First-principles data

B20 PtAl, +2.25% shear, axes [110] and [001] by EAM (force field) => minimum optical phonon frequency ω_min at the Γ point (imaginary modes negative) 45.87 1/cm
monoclinic La2MgScNi4Ga4 (space group C2/m) by N12 => atomic volume 17.8 A^3/atom
cubic Hg3PbSe4 (mercury lead selenide) (space group P-43m) by LDA => Hill shear modulus 4.56 GPa, aggregate Young's modulus Y (VRH) 13.28 GPa, highest zone-center phonon frequency of the computed cell 167.6 1/cm, enthalpy of mixing ΔH_mix from the F-43m end members HgSe and PbSe 27.57 meV per atom, Hill-averaged Poisson ratio 0.456, longitudinal wave velocity of the polycrystalline aggregate 2.708 km/s
CaRh2GaSi (space group I4mm) by PET-OMat-S (machine-learned potential) => atomic volume 17.8 A^3/atom
rhombohedral CdZn3Te4 (cadmium zinc telluride) (space group R3m), +3% uniaxial deformation along [11-20] by PBEsol => atomic volume 29.7 A^3/atom
orthorhombic CuGe2Sb3 (space group Imm2) by PBEsol => ΔE_f 0.11 eV/atom
Ag4CuSi (space group P4/mmm) by PBEsol => bulk modulus 100 GPa
cubic intermetallic CuInSn (space group F-43m) by WC => DOS within ~0.2 eV of E_F 0.374 states/eV per atom, avg. Fermi velocity v_F 11.57 10⁵ m/s
monoclinic Ti2TaMoNb2C6 (space group C2), (001) biaxial strain, ε = -1% by r2SCAN => minimum optical phonon frequency ω_min at the Γ point (imaginary modes negative) 84.01 1/cm
tetragonal Hf3Te2 (hafnium telluride) (space group I4/mmm), (001) biaxial strain, ε = +1.5% by HSE06+D3(BJ) => atomic volume 23.3 A^3/atom
rhombohedral InGa4Sb5 (indium gallium antimonide) (space group R3m) by r2SCAN => minimum optical phonon frequency ω_min at the Γ point (imaginary modes negative) 30.54 1/cm
orthorhombic YCo2SiAs (space group Fmm2) by PBEsol+SOC => DOS within ~0.4 eV of E_F 0.646 states/eV per atom, largest local spin magnetic moment μ_spin 0.552 μB, magnitude of the largest atomic orbital magnetic moment 0.029 μB